Simulation summary

rMS-RPBEl predicts that hexagonal NdRh6Ge4 [P-6m2] (remark: doubtful: it includes the strain energy of another functional's geometry) has a formation energy per atom of -0.81 eV/atom.
MACE-MPA-0 (machine-learned potential) predicts that orthorhombic SrLaAgS2Se [Cmcm] has a lowest q = 0 optical phonon frequency ν_opt (minus sign if imaginary) of 39.19 cm-1.